I-copper tungsten sulfide / r²SCAN+rVV10 / density 4.96 g/cm³ / energy above competing phases 39 meV/atom / cohesive energy 4.66 eV/atom